{"compound": "aqueous [Ti(C2H5NO2)(OH)(H2O)4]²⁺", "system": "octahedral, doublet, ligand bound by 1 carboxyl O, protonated at amine N; ligand, in any protonation state: glycinate", "method": "B3LYP-D4/C-PCM with 12 explicit outer waters", "mean bond length from Ti to the ligand's carboxyl O [Å]": 2.033, "mean bond length from Ti to hydroxide [Å]": 1.873, "mean bond length from Ti to water [Å]": 2.159, "number of hydrogen bonds donated to the outer waters": 10, "number of hydrogen bonds accepted from the outer waters": 4}